Calculated properties

crystal	symmetry	case	theory	remark	result
magnesium-doped Hf₀.₅Zr₀.₅O₂ in the polar Pca2_1 phase, Mg on 3.12% of cation sites with compensating V_O on 1.56% of O sites	-	(001) film at +1% biaxial strain, one quasi-random Zr16Hf15MgO63 cell, single domain, axis 1 the long one and 3 along the polarization as counted from fluorite	DFT (r2SCAN)	not checked against measurements	piezoelectric constant e33 -1.56 C/m²; piezoelectric constant e31 -2.39 C/m²; piezoelectric constant e32 -1.74 C/m²; piezoelectric constant e15 -0.43 C/m²; piezoelectric constant e24 0.57 C/m²
a bilayer of GaSe-type Ga2SSe (Se-Ga-Ga-S from the bottom) on H-MoTe2 midway between AbA BccB and AbA CaaC stacking	-	sites lettered from the bottom, anions in capitals, strained to a common lattice	DFT (LDA)	not checked against measurements	energy relative to AbA BccB stacking 22.59 meV per unit cell; interlayer spacing between the facing atomic planes 3.384 Å; electrostatic potential step (vacuum above minus below) -178.1 mV
surface-hydroxylated m-HfO₂(-111) (2.3 OH_t and 2.3 OH_br per nm²)	-	surface Hf atom (bonded to 6 O, and to O of the adsorbate; 1.8 Å below the adsorbate-free surface's top heavy atom; one of 2 alike) beside the adsorbed product of the step OH* + MeSO3H → O3SMe* + H2O, coverage 0.76 per nm²	r²SCAN ΔSCF on r²SCAN+rVV10 geometries	its lab check passed, but had no case like this; the product may have lower forms; less sure for a transition metal in a compound	core-level Hf 4f7/2 binding-energy shift (relative to the substrate's own line) 0.14 eV; initial-state part of the Hf 4f7/2 shift (relative to the substrate's own line) 0.07 eV; final-state (screening) part of the Hf 4f7/2 shift (relative to the substrate's own line) 0.07 eV
4H-SiC	P63mc	P on C's site next to interstitial O, 4H polytype, charge -1, Cs symmetry, local vibrational mode: the only one found about its light atoms, mainly a stretch of Si-O	DFT (r2SCAN)	the structure may be metastable in r2SCAN	isotope shift of the harmonic wavenumber (¹⁸O in place of ¹⁶O at the defect's O) -21.4 cm-1; isotope shift of the harmonic wavenumber (¹³C in place of ¹²C at a nearby C) -6.0 cm-1
bare TiN(100)	-	reaction benzaldehyde → C7H6O* (in which its C bonds to the surface's N), 1.16 nm² cell, gas at 10 Pa	transition-state theory on rev-vdW-DF2//r²SCAN+rVV10	this method missed its lab check on sticking probabilities	log10 of the rate constant of the reaction from the adsorbed state in s⁻¹ (250 °C) 4.2
hydrogen-terminated silicon (111) with one Si-H bond per top-layer atom	-	etch step (*Si)SiH2F + H2O(g) → *SiH + SiH2F(OH)(g) (H2O breaking the last Si-Si back bond), 1.15 nm² cell	HSE06-D3(BJ)//r²SCAN+rVV10 with a CCSD(T) cluster correction	r2SCAN+rVV10 missed its lab check on barriers	activation barrier (from the adsorbed state) 1.37 eV; transition-state energy (relative to the separated reactants) 1.19 eV; reverse barrier (from the adsorbed products) 2.27 eV; overall barrier (largest rise from any state to a later one, desorption included) 1.37 eV
HCN/HfN(100) with mixed Hf/N termination	-	-	r²SCAN+rVV10//rev-vdW-DF2	the same calculation in rev-vdW-DF2 missed its lab check on binding energies; the program warned about an electronic state	harmonic free energy of adsorption at 10 Pa (200 °C) -1.00 eV; harmonic free energy of adsorption at 10 Pa (300 °C) -0.75 eV; harmonic free energy of adsorption at 10 Pa (400 °C) -0.50 eV
(111) surface of iridium with 25% of its fcc hollows occupied by oxygen in a 2×2 superstructure	-	Cl atom (in Cl2P; bonded to P, and to Ir of the surface) of reacted PCl3 (split into Cl2P (on Ir and O) and Cl (on Ir)), coverage 0.98 per nm²	PBEsol ΔSCF on r²SCAN+rVV10 geometries	its lab check passed, but had no case like this; other products may be lower	core-level Cl 2p3/2 binding energy (from the Fermi level, calibrated to one measured line) 198.93 eV